* 4H-SiC [P63mc], Cl on C's site next to P on Si's site, 4H polytype, charge +1, Cs symmetry: HSE06 at r²SCAN's lattice mean separation of the defect's phosphorus atom from 3 neighbouring carbon atoms 1.808 Å